Computed values

Pd2Sn3 in P63/mmc; SevenNet-l3i5 (machine-learned potential); lowest ω_opt(Γ) (< 0 if imaginary) 26.92 cm⁻¹
Cu2GeS2Te in Imm2; PET-OMAD-S (machine-learned potential); lowest ω_opt(Γ) (< 0 if imaginary) 63.66 cm⁻¹
Ti₂WC₂ in #127; DFT-r2SCAN; lowest ω_opt(Γ) (< 0 if imaginary) -89.12 cm⁻¹
HfW2C2 in R-3m; MACE-MPA-0 (machine-learned potential); lowest ω_opt(Γ) (< 0 if imaginary) 70.92 cm⁻¹
Sc₃GaO in #221; DFT-PBEsol; lowest ω_opt(Γ) (< 0 if imaginary) 148.5 cm⁻¹
MnBPb in #11; PET-OMat-S (machine-learned potential); lowest ω_opt(Γ) (< 0 if imaginary) 27.23 cm⁻¹
Co₄PdFe in #25; MACE-MPA-0 (machine-learned potential); lowest ω_opt(Γ) (< 0 if imaginary) 88.02 cm⁻¹
YIr₂Ge₂ in #129; DFT-PBEsol; lowest ω_opt(Γ) (< 0 if imaginary) 50.97 cm⁻¹
RbLiHgTe2 in I-4m2; DFT-r2SCAN; lowest ω_opt(Γ) (< 0 if imaginary) 43.19 cm⁻¹
dhcp aluminum, +2.25% biaxial strain in the (0001) plane, other dimensions held; DFT-r2SCAN; lowest ω_opt(Γ) (< 0 if imaginary) 91.84 cm⁻¹
CuNiPt6 in I4/mmm; MACE-MPA-0 (machine-learned potential); lowest ω_opt(Γ) (< 0 if imaginary) 71.35 cm⁻¹
Zn2GeO4 in R-3; DFT-PBEsol; lowest ω_opt(Γ) (< 0 if imaginary) 62.01 cm⁻¹
Au₂CuSn₄ in #12; PET-OMAD-S (machine-learned potential); lowest ω_opt(Γ) (< 0 if imaginary) 31.92 cm⁻¹
Ba₂AuP in #160; LC-ωPBE+SOC; lowest ω_opt(Γ) (< 0 if imaginary) 43.82 cm⁻¹
Rb2PbHfSe4 in P2/m; DFT-PBEsol; lowest ω_opt(Γ) (< 0 if imaginary) 40.48 cm⁻¹
NiCu7 in I4/mmm; GFN1-xTB (tight binding); lowest ω_opt(Γ) (< 0 if imaginary) 72.06 cm⁻¹
SrTe3 in P-421m; AM05 (remark: doubtful: this method may have relaxed the cell to another structure than the given one); lowest ω_opt(Γ) (< 0 if imaginary) 13.55 cm⁻¹
W₃Si₅C₈ in #156; PET-OMAD-S (machine-learned potential); lowest ω_opt(Γ) (< 0 if imaginary) 39.37 cm⁻¹
Sc3PbO in Pm-3m; DFT-HSE06; lowest ω_opt(Γ) (< 0 if imaginary) 131.3 cm⁻¹
SrNiSO₆ in #149; MACE-MPA-0+D3(BJ) (machine-learned potential); lowest ω_opt(Γ) (< 0 if imaginary) 110.8 cm⁻¹
MoPtGa in #65; DFT-PBEsol; lowest ω_opt(Γ) (< 0 if imaginary) 56.91 cm⁻¹
Co₂PdFe₄ in #107; MACE-MPA-0 (machine-learned potential); lowest ω_opt(Γ) (< 0 if imaginary) 98.93 cm⁻¹
NaTlMnH₆ in #216; MACE-MPA-0 (machine-learned potential) (remark: not the ground state); lowest ω_opt(Γ) (< 0 if imaginary) -319.4 cm⁻¹
CsLiZnTe₂ in #119; DFT-PBEsol; lowest ω_opt(Γ) (< 0 if imaginary) 54.55 cm⁻¹; orientationally averaged electronic relative permittivity εr,∞ 6.329; n_avg (long-wavelength limit, mean over directions) 2.516
TiWPt₂Si₂ in #11; PET-OMat-S (machine-learned potential); lowest ω_opt(Γ) (< 0 if imaginary) 76.93 cm⁻¹
NaH₆PO₆ in #19, at 2.5 GPa; DFT-PBEsol; lowest ω_opt(Γ) (< 0 if imaginary) 65.53 cm⁻¹; orientationally averaged electronic relative permittivity εr,∞ 2.359; n_avg (long-wavelength limit, mean over directions) 1.536; vs observed: NaH6PO6 (orthorhombic, P212121) at ambient pressure: refractive index = 1.4629 (single listed value)
SiO2 in P6222; DFT-r2SCAN; lowest ω_opt(Γ) (< 0 if imaginary) -73.78 cm⁻¹; orientationally averaged electronic relative permittivity εr,∞ 2.274; n_avg (long-wavelength limit, mean over directions) 1.508; Δn (ne − no) 0.006; vs observed: refractive index = 1.54 (high (β) quartz, at 589 nm, mean over directions, high-temperature form), size of the birefringence = 0.007 (β-quartz (high temperature), high-temperature phase); SiO2 (α-quartz, P3121): electronic permittivity = 2.4
In₄Al₃P₆Sb in #160; DFT-PBEsol; lowest ω_opt(Γ) (< 0 if imaginary) 31.17 cm⁻¹
Sc3In2N5 in Immm, -1.5% biaxial strain in the (100) plane; DFT-PBEsol; lowest ω_opt(Γ) (< 0 if imaginary) 113.5 cm⁻¹
SiGe₃ in #115; DFT-r2SCAN; lowest ω_opt(Γ) (< 0 if imaginary) 96.27 cm⁻¹
ScTeCl in Pmmn; rev-vdW-DF2; lowest ω_opt(Γ) (< 0 if imaginary) 54.66 cm⁻¹
SrCaAu2Ga2 in P-3m1; PET-OMAD-S (machine-learned potential); lowest ω_opt(Γ) (< 0 if imaginary) 64.40 cm⁻¹